Simulation summary

Formula, Space group, System, Functional, Electronic DOS in a window of about ±0.2 eV centered on the Fermi energy [states/eV per atom], Mean magnitude of the group velocity on the Fermi surface [10⁵ m/s]
TiAuSi₂, "P4/mmm, no. 123", on the lattice of TiAuAl2, WC, 0.589, 4.383